Calculated properties

crystal & symmetry & method & onset of direct absorption at 1 per μm [eV] & calculated onset above band gap [eV] & onset of direct absorption at 10 per μm [eV] & direct absorption at 589 nm [per μm] & efficiency of an ideal solar cell 0.5 μm thick by direct absorption [%] \\
\hline
TlMnCr2O8 & C2/m & r2SCAN+U shifted to the HSE06 gap & 2.78 & 0.15 & 3.61 & 0.00 & 2.9 \\
RbCuZnSe2 & Cmme & r2SCAN+rVV10 shifted to the HSE06 gap & 3.34 & 0.40 & 3.75 & 0.00 & 2.1 \\